Relaxed structures from a DFT study of MoO2Br2 adsorbed on Si-terminated tetragonal MoSi2(112) precovered with 8.1 Cl per nm²

They can include metastable forms and reference structures, such as a clean host or a free molecule. Learned potentials proposed many of the starting structures, and made any amorphous part.

A slab (Br2Cl10Mo25O2Si60), relaxed in rev-vdW-DF2 with the first 48 atoms held:
99
Lattice="12.8556 0 0 -3.222 9.6417 0 0 0 27.5" pbc="T T F"
Si 3.178 3.18 6
Si 9.606 3.18 6
Si -0.039 6.394 6
Si 6.389 6.394 6
Si 3.172 9.608 6
Si 9.6 9.608 6
Si 5.609 2.397 6.673
Si 12.036 2.397 6.673
Si 2.392 5.611 6.673
Si 8.82 5.611 6.673
Si -0.825 8.825 6.673
Si 5.603 8.825 6.673
Mo 1.581 1.583 7.321
Mo 8.009 1.583 7.321
Mo 4.793 4.797 7.321
Mo 11.22 4.797 7.321
Mo 1.576 8.011 7.321
Mo 8.004 8.011 7.321
Si 3.982 0.769 7.968
Si 10.41 0.769 7.968
Si 0.765 3.983 7.968
Si 7.193 3.983 7.968
Si 3.977 7.197 7.968
Si 10.404 7.197 7.968
Si 3.196 3.199 8.641
Si 9.624 3.199 8.641
Si -0.02 6.413 8.641
Si 6.407 6.413 8.641
Si 3.191 9.627 8.641
Si 9.619 9.627 8.641
Mo 5.597 2.385 9.289
Mo 12.024 2.385 9.289
Mo 2.38 5.599 9.289
Mo 8.808 5.599 9.289
Mo -0.836 8.813 9.289
Mo 5.591 8.813 9.289
Si 1.57 1.571 9.937
Si 7.997 1.571 9.937
Si 4.781 4.785 9.937
Si 11.209 4.785 9.937
Si 1.564 7.999 9.937
Si 7.992 7.999 9.937
Si 4 0.787 10.609
Si 10.428 0.787 10.609
Si 0.784 4.001 10.609
Si 7.212 4.001 10.609
Si 3.995 7.215 10.609
Si 10.423 7.215 10.609
Mo 3.197 3.193 11.236
Mo 9.604 3.194 11.23
Mo 3.183 9.618 11.223
Mo -0.026 6.401 11.268
Mo 6.406 6.391 11.282
Mo 9.606 9.614 11.268
Si 5.615 2.37 11.879
Si 2.404 5.607 11.871
Si 8.759 5.655 11.888
Si -0.82 8.821 11.866
Si 5.58 8.833 11.895
Si 12.005 2.382 12.04
Si 8.024 1.61 12.534
Si -1.454 4.744 12.575
Si 1.609 1.613 12.657
Si 4.795 4.768 12.696
Si 1.617 8.036 12.691
Si 8.033 8.025 12.758
Mo 4.016 0.785 13.125
Mo 3.99 7.222 13.104
Mo 10.373 0.797 13.199
Mo 7.23 3.926 13.216
Mo 0.892 4.041 13.186
Mo -2.389 7.233 13.177
Si 3.237 3.091 13.8
Si 6.277 6.679 13.824
Si -3.076 9.553 13.777
Si 0.068 6.372 13.893
Si 9.569 4.853 13.979
Si 5.794 2.168 14.449
Si 2.963 9.324 14.363
Si 9.184 2.607 14.51
Si 2.774 5.474 14.483
Si -0.541 8.713 14.452
Si 5.471 8.998 14.54
Si 11.781 1.356 15.146
Cl 6.719 5.256 15.381
Cl 0.039 3.201 15.451
Cl 9.72 6.428 15.515
O -0.888 8.803 16.054
Cl 2.367 8.729 16.331
Cl 5.502 2.46 16.492
Cl 3.057 5.214 16.528
Cl 8.937 2.606 16.591
Cl 5.699 8.581 16.58
Cl -0.104 6.203 16.919
Cl 11.854 0.663 17.075
Mo -0.637 8.328 17.873
Br 2.811 1.062 18.431
O -2.148 7.985 18.495
Br 0.959 7.72 19.624

A slab (Br2Cl10Mo25O2Si60, net moment 0.6 μB), relaxed in rev-vdW-DF2 with the first 48 atoms held:
99
Lattice="12.8556 0 0 -3.222 9.6417 0 0 0 27.5" pbc="T T F"
Si 3.178 3.18 6
Si 9.606 3.18 6
Si -0.039 6.394 6
Si 6.389 6.394 6
Si 3.172 9.608 6
Si 9.6 9.608 6
Si 5.609 2.397 6.673
Si 12.036 2.397 6.673
Si 2.392 5.611 6.673
Si 8.82 5.611 6.673
Si -0.825 8.825 6.673
Si 5.603 8.825 6.673
Mo 1.581 1.583 7.321
Mo 8.009 1.583 7.321
Mo 4.793 4.797 7.321
Mo 11.22 4.797 7.321
Mo 1.576 8.011 7.321
Mo 8.004 8.011 7.321
Si 3.982 0.769 7.968
Si 10.41 0.769 7.968
Si 0.765 3.983 7.968
Si 7.193 3.983 7.968
Si 3.977 7.197 7.968
Si 10.404 7.197 7.968
Si 3.196 3.199 8.641
Si 9.624 3.199 8.641
Si -0.02 6.413 8.641
Si 6.407 6.413 8.641
Si 3.191 9.627 8.641
Si 9.619 9.627 8.641
Mo 5.597 2.385 9.289
Mo 12.024 2.385 9.289
Mo 2.38 5.599 9.289
Mo 8.808 5.599 9.289
Mo -0.836 8.813 9.289
Mo 5.591 8.813 9.289
Si 1.57 1.571 9.937
Si 7.997 1.571 9.937
Si 4.781 4.785 9.937
Si 11.209 4.785 9.937
Si 1.564 7.999 9.937
Si 7.992 7.999 9.937
Si 4 0.787 10.609
Si 10.428 0.787 10.609
Si 0.784 4.001 10.609
Si 7.212 4.001 10.609
Si 3.995 7.215 10.609
Si 10.423 7.215 10.609
Mo 9.605 3.191 11.227
Mo 3.2 3.179 11.253
Mo -0.024 6.412 11.26
Mo 6.404 6.394 11.265
Mo 3.177 9.623 11.254
Mo 9.615 9.607 11.266
Si 5.588 2.381 11.906
Si 2.425 5.604 11.865
Si 8.761 5.658 11.871
Si -0.827 8.834 11.872
Si 5.6 8.822 11.884
Si 12.011 2.372 12.023
Si 8.061 1.589 12.542
Si -1.485 4.739 12.532
Si 1.593 1.606 12.618
Si 4.822 4.766 12.719
Si 1.62 8.059 12.65
Si 8.031 8.003 12.798
Mo 3.998 7.234 13.124
Mo 4.002 0.762 13.233
Mo 10.407 0.788 13.191
Mo 7.263 3.944 13.203
Mo 0.855 4.046 13.153
Mo -2.386 7.218 13.186
Si 3.16 3.317 13.816
Si 0.078 6.35 13.794
Si 6.307 6.56 13.821
Si -3.022 9.561 13.782
Si 9.559 4.878 13.978
Si 3.073 9.333 14.25
Si 6.141 2.043 14.399
Si 9.277 2.628 14.476
Si 2.572 5.668 14.505
Si -0.485 8.549 14.47
Si 5.685 8.863 14.523
Si 11.811 1.356 15.135
Cl -0.044 3.278 15.421
Cl 6.687 5.174 15.44
Cl 3.157 1.908 15.461
Cl 9.809 6.358 15.573
O 6.022 2.269 16.033
Cl -0.743 8.57 16.541
Cl 2.637 9.011 16.497
Cl 9.071 2.63 16.584
Cl 2.535 5.464 16.585
Cl 5.88 8.495 16.572
Cl 11.949 0.689 17.076
Mo 5.795 1.613 17.805
O 4.232 1.293 18.297
Br 6.106 3.841 18.747
Br 7.343 0.54 19.337

A slab (Br2Cl10Mo25O2Si60), relaxed in rev-vdW-DF2 with the first 48 atoms held:
99
Lattice="12.8556 0 0 -3.222 9.6417 0 0 0 27.5" pbc="T T F"
Si 3.178 3.18 6
Si 9.606 3.18 6
Si -0.039 6.394 6
Si 6.389 6.394 6
Si 3.172 9.608 6
Si 9.6 9.608 6
Si 5.609 2.397 6.673
Si 12.036 2.397 6.673
Si 2.392 5.611 6.673
Si 8.82 5.611 6.673
Si -0.825 8.825 6.673
Si 5.603 8.825 6.673
Mo 1.581 1.583 7.321
Mo 8.009 1.583 7.321
Mo 4.793 4.797 7.321
Mo 11.22 4.797 7.321
Mo 1.576 8.011 7.321
Mo 8.004 8.011 7.321
Si 3.982 0.769 7.968
Si 10.41 0.769 7.968
Si 0.765 3.983 7.968
Si 7.193 3.983 7.968
Si 3.977 7.197 7.968
Si 10.404 7.197 7.968
Si 3.196 3.199 8.641
Si 9.624 3.199 8.641
Si -0.02 6.413 8.641
Si 6.407 6.413 8.641
Si 3.191 9.627 8.641
Si 9.619 9.627 8.641
Mo 5.597 2.385 9.289
Mo 12.024 2.385 9.289
Mo 2.38 5.599 9.289
Mo 8.808 5.599 9.289
Mo -0.836 8.813 9.289
Mo 5.591 8.813 9.289
Si 1.57 1.571 9.937
Si 7.997 1.571 9.937
Si 4.781 4.785 9.937
Si 11.209 4.785 9.937
Si 1.564 7.999 9.937
Si 7.992 7.999 9.937
Si 4 0.787 10.609
Si 10.428 0.787 10.609
Si 0.784 4.001 10.609
Si 7.212 4.001 10.609
Si 3.995 7.215 10.609
Si 10.423 7.215 10.609
Mo 3.169 3.172 11.212
Mo 9.612 3.209 11.223
Mo -0.034 6.411 11.217
Mo 6.413 6.409 11.315
Mo 3.176 9.607 11.303
Mo 9.634 9.591 11.269
Si 2.399 5.562 11.836
Si 5.584 2.4 11.947
Si 12.006 2.403 11.872
Si 8.806 5.569 11.949
Si -0.826 8.783 11.951
Si 5.613 8.825 12.008
Si -1.595 4.819 12.385
Si 4.745 4.76 12.509
Si 8.118 7.99 12.548
Si 1.593 1.627 12.619
Si 1.616 8.042 12.605
Si 8.094 1.719 12.716
Mo 10.499 0.81 13.137
Mo 0.744 4.006 13.156
Mo 7.125 4.106 13.22
Mo 4.019 7.107 13.197
Mo 3.992 0.864 13.258
Mo -2.318 7.099 13.311
Si 12.811 0.076 13.809
Si 6.48 0.336 13.772
Si 6.468 6.545 13.929
Si 3.087 3.292 13.963
Si 1.61 6.09 14.126
Si -0.028 8.023 14.441
Si -0.513 2.283 14.536
Si 9.542 2.812 14.45
Si 9.122 5.199 14.506
Si -0.975 5.268 14.674
Si 6.807 8.791 14.839
O 3.129 6.109 14.853
O 6.091 3.473 15.043
Si 5.365 1.964 15.06
Mo 4.792 5.024 15.05
Cl 4.119 8.686 15.305
Cl 2.687 0.399 15.36
Cl 9.805 8.273 15.444
Cl 8.881 2.322 16.38
Cl 0.958 7.619 16.362
Cl 8.612 5.6 16.491
Cl -0.327 1.954 16.589
Br 3.067 3.562 16.57
Cl -1.037 5.128 16.739
Cl 7.018 8.876 16.897
Cl 5.556 1.297 16.994
Br 5.34 5.986 17.263

A slab (Br2Cl10Mo25O2Si60), relaxed in rev-vdW-DF2 with the first 48 atoms held:
99
Lattice="12.8556 0 0 -3.222 9.6417 0 0 0 27.5" pbc="T T F"
Si 3.178 3.18 6
Si 9.606 3.18 6
Si -0.039 6.394 6
Si 6.389 6.394 6
Si 3.172 9.608 6
Si 9.6 9.608 6
Si 5.609 2.397 6.673
Si 12.036 2.397 6.673
Si 2.392 5.611 6.673
Si 8.82 5.611 6.673
Si -0.825 8.825 6.673
Si 5.603 8.825 6.673
Mo 1.581 1.583 7.321
Mo 8.009 1.583 7.321
Mo 4.793 4.797 7.321
Mo 11.22 4.797 7.321
Mo 1.576 8.011 7.321
Mo 8.004 8.011 7.321
Si 3.982 0.769 7.968
Si 10.41 0.769 7.968
Si 0.765 3.983 7.968
Si 7.193 3.983 7.968
Si 3.977 7.197 7.968
Si 10.404 7.197 7.968
Si 3.196 3.199 8.641
Si 9.624 3.199 8.641
Si -0.02 6.413 8.641
Si 6.407 6.413 8.641
Si 3.191 9.627 8.641
Si 9.619 9.627 8.641
Mo 5.597 2.385 9.289
Mo 12.024 2.385 9.289
Mo 2.38 5.599 9.289
Mo 8.808 5.599 9.289
Mo -0.836 8.813 9.289
Mo 5.591 8.813 9.289
Si 1.57 1.571 9.937
Si 7.997 1.571 9.937
Si 4.781 4.785 9.937
Si 11.209 4.785 9.937
Si 1.564 7.999 9.937
Si 7.992 7.999 9.937
Si 4 0.787 10.609
Si 10.428 0.787 10.609
Si 0.784 4.001 10.609
Si 7.212 4.001 10.609
Si 3.995 7.215 10.609
Si 10.423 7.215 10.609
Mo 3.164 3.192 11.21
Mo 3.195 9.611 11.249
Mo 9.604 9.61 11.247
Mo 9.601 3.178 11.262
Mo 6.405 6.39 11.25
Mo -0.018 6.413 11.356
Si 11.972 2.409 11.845
Si 5.603 8.819 11.849
Si 2.364 5.629 11.858
Si -0.863 8.819 11.944
Si 5.576 2.385 12.031
Si 8.821 5.583 11.979
Si 1.657 1.592 12.538
Si 11.222 4.767 12.549
Si 8.006 1.587 12.63
Si 4.875 4.736 12.606
Si 8.068 8.013 12.584
Si 1.667 8.082 12.583
Mo 10.44 0.717 13.175
Mo 3.949 0.798 13.168
Mo 0.762 4.019 13.203
Mo 4.047 7.19 13.159
Mo 7.276 4.035 13.289
Mo -2.386 7.209 13.267
Si 6.463 6.375 13.768
Si 3.366 9.52 13.774
Si 9.627 3.319 13.856
Si -0.011 6.356 13.938
Si -0.252 1.794 14.064
Si 2.965 5.017 14.095
Si 2.983 2.753 14.373
Si 5.896 8.565 14.438
Si 9.21 9.155 14.461
Si -0.916 9.053 14.587
O -0.375 3.188 14.989
O 9.767 6.131 15.051
Si 5.275 1.209 15.172
Mo -1.498 4.874 15.16
Si 8.354 5.209 15.329
Cl 9.8 1.739 15.372
Cl 1.08 7.472 15.385
Cl 6.271 3.105 15.483
Cl 3.761 6.183 15.702
Cl 2.539 2.808 16.442
Cl 5.355 8.806 16.452
Cl 8.657 8.885 16.454
Cl 7.037 6.045 16.746
Cl -1.12 9.212 16.663
Cl 5.335 0.561 17.122
Br 9.541 4.175 17.15
Br -0.162 5.257 17.238

A slab (Br2Cl10Mo25O2Si60), relaxed in rev-vdW-DF2 with the first 48 atoms held:
99
Lattice="12.8556 0 0 -3.222 9.6417 0 0 0 27.5" pbc="T T F"
Si 3.178 3.18 6
Si 9.606 3.18 6
Si -0.039 6.394 6
Si 6.389 6.394 6
Si 3.172 9.608 6
Si 9.6 9.608 6
Si 5.609 2.397 6.673
Si 12.036 2.397 6.673
Si 2.392 5.611 6.673
Si 8.82 5.611 6.673
Si -0.825 8.825 6.673
Si 5.603 8.825 6.673
Mo 1.581 1.583 7.321
Mo 8.009 1.583 7.321
Mo 4.793 4.797 7.321
Mo 11.22 4.797 7.321
Mo 1.576 8.011 7.321
Mo 8.004 8.011 7.321
Si 3.982 0.769 7.968
Si 10.41 0.769 7.968
Si 0.765 3.983 7.968
Si 7.193 3.983 7.968
Si 3.977 7.197 7.968
Si 10.404 7.197 7.968
Si 3.196 3.199 8.641
Si 9.624 3.199 8.641
Si -0.02 6.413 8.641
Si 6.407 6.413 8.641
Si 3.191 9.627 8.641
Si 9.619 9.627 8.641
Mo 5.597 2.385 9.289
Mo 12.024 2.385 9.289
Mo 2.38 5.599 9.289
Mo 8.808 5.599 9.289
Mo -0.836 8.813 9.289
Mo 5.591 8.813 9.289
Si 1.57 1.571 9.937
Si 7.997 1.571 9.937
Si 4.781 4.785 9.937
Si 11.209 4.785 9.937
Si 1.564 7.999 9.937
Si 7.992 7.999 9.937
Si 4 0.787 10.609
Si 10.428 0.787 10.609
Si 0.784 4.001 10.609
Si 7.212 4.001 10.609
Si 3.995 7.215 10.609
Si 10.423 7.215 10.609
Mo 3.197 3.193 11.237
Mo 9.602 3.195 11.232
Mo 3.183 9.618 11.223
Mo -0.025 6.403 11.269
Mo 6.406 6.39 11.281
Mo 9.607 9.613 11.27
Si 5.614 2.369 11.88
Si 2.409 5.604 11.865
Si 8.756 5.658 11.887
Si -0.821 8.823 11.873
Si 5.581 8.831 11.893
Si 12.003 2.38 12.037
Si 8.022 1.61 12.534
Si -1.454 4.742 12.571
Si 1.609 1.61 12.662
Si 4.796 4.77 12.698
Si 1.626 8.048 12.675
Si 8.035 8.024 12.765
Mo 4.013 0.784 13.124
Mo 3.989 7.218 13.105
Mo 10.37 0.798 13.198
Mo 7.226 3.926 13.222
Mo 0.887 4.039 13.18
Mo -2.386 7.234 13.183
Si 3.233 3.104 13.797
Si 6.277 6.676 13.825
Si -3.072 9.553 13.785
Si 0.083 6.395 13.857
Si 9.572 4.846 13.972
Si 2.977 9.335 14.362
Si 5.758 2.185 14.456
Si 9.172 2.604 14.51
Si 2.705 5.51 14.475
Si -0.537 8.714 14.482
Si 5.476 8.997 14.535
Si 11.772 1.352 15.145
Cl 0.037 3.191 15.434
Cl 6.726 5.258 15.39
Cl 9.753 6.422 15.521
Cl 2.391 8.729 16.305
Cl 5.418 2.46 16.505
Cl 2.909 5.247 16.542
Cl -0.974 9.003 16.514
Cl 8.9 2.61 16.595
Cl 5.716 8.57 16.577
O -0.262 5.893 16.72
Cl 11.815 0.711 17.096
Mo -0.34 5.717 18.407
O 0.122 4.132 18.76
Br 10.244 6.027 19.115
Br 1.146 7.251 19.495

A slab (Br2Cl10Mo25O2Si60), relaxed in rev-vdW-DF2 with the first 48 atoms held:
99
Lattice="12.8556 0 0 -3.222 9.6417 0 0 0 27.5" pbc="T T F"
Si 3.178 3.18 6
Si 9.606 3.18 6
Si -0.039 6.394 6
Si 6.389 6.394 6
Si 3.172 9.608 6
Si 9.6 9.608 6
Si 5.609 2.397 6.673
Si 12.036 2.397 6.673
Si 2.392 5.611 6.673
Si 8.82 5.611 6.673
Si -0.825 8.825 6.673
Si 5.603 8.825 6.673
Mo 1.581 1.583 7.321
Mo 8.009 1.583 7.321
Mo 4.793 4.797 7.321
Mo 11.22 4.797 7.321
Mo 1.576 8.011 7.321
Mo 8.004 8.011 7.321
Si 3.982 0.769 7.968
Si 10.41 0.769 7.968
Si 0.765 3.983 7.968
Si 7.193 3.983 7.968
Si 3.977 7.197 7.968
Si 10.404 7.197 7.968
Si 3.196 3.199 8.641
Si 9.624 3.199 8.641
Si -0.02 6.413 8.641
Si 6.407 6.413 8.641
Si 3.191 9.627 8.641
Si 9.619 9.627 8.641
Mo 5.597 2.385 9.289
Mo 12.024 2.385 9.289
Mo 2.38 5.599 9.289
Mo 8.808 5.599 9.289
Mo -0.836 8.813 9.289
Mo 5.591 8.813 9.289
Si 1.57 1.571 9.937
Si 7.997 1.571 9.937
Si 4.781 4.785 9.937
Si 11.209 4.785 9.937
Si 1.564 7.999 9.937
Si 7.992 7.999 9.937
Si 4 0.787 10.609
Si 10.428 0.787 10.609
Si 0.784 4.001 10.609
Si 7.212 4.001 10.609
Si 3.995 7.215 10.609
Si 10.423 7.215 10.609
Mo 3.197 3.194 11.246
Mo 9.601 3.194 11.226
Mo 3.182 9.619 11.226
Mo -0.026 6.404 11.256
Mo 6.406 6.391 11.281
Mo 9.609 9.611 11.279
Si 5.613 2.369 11.882
Si 2.413 5.603 11.863
Si 8.755 5.66 11.89
Si -0.821 8.824 11.876
Si 5.582 8.831 11.893
Si 12.004 2.375 12.033
Si 8.017 1.611 12.537
Si -1.463 4.74 12.543
Si 1.608 1.616 12.672
Si 4.793 4.771 12.707
Si 1.63 8.057 12.686
Si 8.043 8.027 12.777
Mo 4.013 0.786 13.136
Mo 3.986 7.219 13.108
Mo 10.372 0.796 13.192
Mo 7.227 3.933 13.216
Mo 0.875 4.044 13.172
Mo -2.38 7.226 13.186
Si 3.217 3.112 13.823
Si 0.086 6.402 13.804
Si 6.277 6.683 13.817
Si -3.055 9.553 13.803
Si 9.582 4.826 13.963
Si 2.994 9.367 14.365
Si 5.734 2.229 14.458
Si 9.165 2.591 14.505
Si 2.648 5.55 14.474
Si -0.514 8.687 14.497
Si 5.479 9.002 14.533
Si 11.771 1.374 15.13
Cl -0.093 3.295 15.416
Cl 6.771 5.288 15.38
Cl 9.867 6.327 15.555
Cl 2.437 8.831 16.331
Cl 5.45 2.542 16.504
Cl 8.901 2.583 16.587
Cl 2.692 5.423 16.556
Cl -0.879 8.646 16.551
Cl 5.747 8.568 16.568
Cl 11.851 0.715 17.082
O 2.258 2.139 17.096
Mo 2.146 2.469 18.752
O 3.579 3.238 19.207
Br 0.272 3.917 19.17
Br 1.947 0.401 19.956

A slab (Cl10Mo24Si60), relaxed in rev-vdW-DF2 with the first 48 atoms held:
94
Lattice="12.8556 0 0 -3.222 9.6417 0 0 0 27.5" pbc="T T F"
Si 3.178 3.18 6
Si 9.606 3.18 6
Si -0.039 6.394 6
Si 6.389 6.394 6
Si 3.172 9.608 6
Si 9.6 9.608 6
Si 5.609 2.397 6.673
Si 12.036 2.397 6.673
Si 2.392 5.611 6.673
Si 8.82 5.611 6.673
Si -0.825 8.825 6.673
Si 5.603 8.825 6.673
Mo 1.581 1.583 7.321
Mo 8.009 1.583 7.321
Mo 4.793 4.797 7.321
Mo 11.22 4.797 7.321
Mo 1.576 8.011 7.321
Mo 8.004 8.011 7.321
Si 3.982 0.769 7.968
Si 10.41 0.769 7.968
Si 0.765 3.983 7.968
Si 7.193 3.983 7.968
Si 3.977 7.197 7.968
Si 10.404 7.197 7.968
Si 3.196 3.199 8.641
Si 9.624 3.199 8.641
Si -0.02 6.413 8.641
Si 6.407 6.413 8.641
Si 3.191 9.627 8.641
Si 9.619 9.627 8.641
Mo 5.597 2.385 9.289
Mo 12.024 2.385 9.289
Mo 2.38 5.599 9.289
Mo 8.808 5.599 9.289
Mo -0.836 8.813 9.289
Mo 5.591 8.813 9.289
Si 1.57 1.571 9.937
Si 7.997 1.571 9.937
Si 4.781 4.785 9.937
Si 11.209 4.785 9.937
Si 1.564 7.999 9.937
Si 7.992 7.999 9.937
Si 4 0.787 10.609
Si 10.428 0.787 10.609
Si 0.784 4.001 10.609
Si 7.212 4.001 10.609
Si 3.995 7.215 10.609
Si 10.423 7.215 10.609
Mo 9.611 3.194 11.231
Mo 3.187 3.183 11.265
Mo -0.021 6.408 11.274
Mo 6.399 6.387 11.259
Mo 3.189 9.632 11.269
Mo 9.623 9.608 11.278
Si 5.538 2.454 11.827
Si 2.418 5.608 11.87
Si 8.753 5.642 11.877
Si -0.825 8.821 11.87
Si 5.595 8.797 11.899
Si 12.021 2.366 12.027
Si 8.185 1.563 12.459
Si -1.499 4.741 12.551
Si 1.622 8.048 12.612
Si 1.606 1.595 12.684
Si 4.801 4.792 12.705
Si 8.018 7.975 12.79
Mo 4 7.224 13.146
Mo 4.007 0.717 13.199
Mo 10.427 0.764 13.203
Mo 7.236 3.941 13.208
Mo 0.842 4.039 13.172
Mo -2.396 7.208 13.202
Si 3.131 3.375 13.802
Si 0.062 6.386 13.82
Si -3.067 9.551 13.793
Si 6.322 1.669 13.905
Si 6.334 6.421 13.853
Si 9.527 4.843 14.003
Si 9.224 2.576 14.499
Si 2.462 5.743 14.518
Si -0.586 8.64 14.478
Si 5.838 8.699 14.531
Si 2.906 9.087 14.501
Si 11.788 1.365 15.152
Cl 3.731 2.106 15.435
Cl -0.044 3.274 15.436
Cl 6.558 4.998 15.526
Cl 9.735 6.363 15.578
Cl 8.693 2.436 16.531
Cl -0.884 8.741 16.541
Cl 2.473 5.46 16.592
Cl 5.867 8.431 16.601
Cl 2.512 9.011 16.553
Cl 11.839 0.761 17.115
